DFT results

Crystal	Case	Method	Remark	Result
Si(111)-Cl surface with 6.9 nm⁻² of additional adsorbed Cl on top of one Cl per top Si atom	reaction 1/2 Cl2(g) → Cl(surface), 1.15 nm² cell	RPBE//r2SCAN+rVV10	r2SCAN+rVV10 missed its lab check on metals; a rebuilt layer, which a real surface needn't reach	mean reaction energy between zero coverage and this coverage -0.89 eV; interval-averaged reaction energy (coverage from 5.2/nm² to the current coverage) -1.43 eV
pair of neutral V and As atoms in vacuum	lowest electronic state found, head-on collision, by centre-of-mass energy	scalar-relativistic MP2	not checked against measurements	turning-point distance for a collision energy of 1 eV 1.735 angstrom; turning-point distance for a collision energy of 3 eV 1.648 angstrom; turning-point distance for a collision energy of 10 eV 1.486 angstrom; turning-point distance for a collision energy of 30 eV 1.269 angstrom; turning-point distance for a collision energy of 100 eV 1.010 angstrom; turning-point distance for a collision energy of 300 eV 0.771 angstrom
surface reaction EtCpH(ads) → EtCp(ads) + H(ads) on Co(0001)	EtCpH: 1-ethylcyclopentadiene	r2SCAN+rVV10//rev-vdW-DF2	not checked against measurements	ΔE_rxn (species adsorbed separately) -0.59 eV
β-Si3N4(0001) with 6.0 NH2 and 6.0 NH per nm²	band of the symmetric N-H stretch of hydrogen-bonded NH2 bonded to Si (the lower in wavenumber of 2 such; 2 modes per cell) at the reacting site after the step N-MoF5* + N2H4 → N-MoF4(NHNH2)* + HF (earlier: MoF6 binds at N-H and loses F as HF; one surface proton had also moved), 1.5 nm² cell	r2SCAN+rVV10	such values missed their lab check in r2SCAN+rVV10; the product may have lower forms	harmonic frequency ω of the band's lowest-frequency mode 3460 cm^-1; position of the band's highest-lying mode in the harmonic approximation 3469 cm^-1; ω_harm for an E-field along the surface normal 3462 cm^-1; ω_harm (E ∥ surface) 3468 cm^-1